Computed values

Formula & System & Theory & Remark & Result \\
\hline
a Si dangling bond (backed by two Si and one O) near the interface of SiO2 on Si0.75Ge0.25(001) strained to Si & 0.7 Å into the Si0.75Ge0.25 from interface 2, total charge 0, reaction: Si-H → H in one of that atom's back bonds & r2SCAN + harmonic transition-state theory & one path at one site in one model; only H's modes are counted, with one too many at the saddle; no tunnelling; the same calculation in HSE06 missed its lab check & k$_{H}$/k$_{D}$ for the forward reaction at 125 °C 1.4; k$_{H}$/k$_{D}$ for the forward reaction at 400 °C 1.2 \\
O vacancy near the interface of SiO$_{2}$ on 4H-SiC, polar (0001)/(000-1) faces & 3.5 Å into the amorphous SiO2 from interface 1, the Si face, (0001), of 4H-SiC against SiO2, total charge 0, reaction: Si-Si + H2 → Si-H + H-Si & r2SCAN + harmonic transition-state theory & one path at one site in one model; only H's modes are counted; no tunnelling; not checked against measurements & k$_{H}$/k$_{D}$ for the forward reaction at 125 °C 1.6; k$_{H}$/k$_{D}$ for the forward reaction at 400 °C 1.8; k$_{r}$,H/k$_{r}$,D at 125 °C 2.6; k$_{r}$,H/k$_{r}$,D at 400 °C 1.9 \\
oxygen vacancy near the a-SiO$_{2}$/a-InGaZnO$_{4}$ interface (model 2) & 0.5 Å into the amorphous InGaZnO4 from interface 1, total charge +2, reaction: H in the O vacancy + H on a nearby anion → the vacancy + H2 & r2SCAN + harmonic transition-state theory & one path at one site in one model; the reactants have a lower arrangement; only H's modes are counted, with one too many at the saddle; no tunnelling; not checked against measurements & k$_{H}$/k$_{D}$ for the forward reaction at 125 °C 2.0; k$_{H}$/k$_{D}$ for the forward reaction at 400 °C 1.3 \\
V_O near the a-Al$_{2}$O$_{3}$/a-In$_{3}$GaZn$_{2}$O$_{8}$ interface & 6.6 Å into the amorphous In3GaZn2O8 from interface 2, total charge +2, reaction: H in the O vacancy + H on a nearby anion → the vacancy + H2 & r2SCAN + harmonic transition-state theory & one path at one site in one model; only H's modes are counted; no tunnelling; not checked against measurements & k$_{H}$/k$_{D}$ for the forward reaction at 125 °C 2.9; k$_{H}$/k$_{D}$ for the forward reaction at 400 °C 2.0 \\